Computed values

formula, symmetry, case, theory, remark, result
H loss from adsorbed SiH3Cl to give SiH2Cl* and H* on the Ni/Si termination of NiSi(111) after preadsorption of 2.6 PF3/nm², -, 1.16 nm² of surface per periodic cell, r2SCAN+rVV10//rev-vdW-DF2, the same calculation in rev-vdW-DF2 missed its lab check on clean surfaces' barriers; an adsorbed state may be short-lived, energy barrier for the surface reaction from the adsorbed initial state 0.48 eV
tungsten carbide, "P-6m2, #187", "free-standing 0.71 nm thick (0001) film, ordered array of 6.8 oxygen adatoms per nm² on the upper face of 5 atomic layers ending in tungsten on both sides", PBEsol on rescaled r2SCAN geometries, not checked against measurements, [E(slab + n O) − E(slab) − (n/2) E(O2)]/n without ZPE -4.81 eV